DFT results

Al(N(CH3)2)Cp adsorbed on Al/Ru-terminated RuAl(110); rev-vdW-DF2 (remark: an adsorbate's ring lies on the surface, and has nearly left its metal; some starts fell apart, so it may be short-lived); Al-C bond length within the adsorbate: 2.07 Å; longest C-C bond length within the adsorbate: 1.53 Å